Calculated properties

1. thermal ALD of NiAl on Al/Ni-terminated NiAl(110) from Ni(dmap)2, then Al(CH3CH(CH2)CH3)3, doses: 10 Pa for 2 s then 100 Pa for 10 s, with 5 s purges, dmap: 1-dimethylamino-2-propoxide: a mean-field microkinetic model on rev-vdW-DF2 (worse than guessing on published processes) (remark: this model missed its lab check; growth from the precursor alone may be false; the model has no sink for the precursor's carbon, so any that stays limits growth; the cycles deposit an excess of the co-reactant's metal, with solid C favoured; the co-reactant alone keeps depositing its own metal; not yet steady) net Al deposition per ALD cycle at 400 °C 38 atoms/nm², net Ni deposition per ALD cycle at 400 °C 0.00 atoms/nm²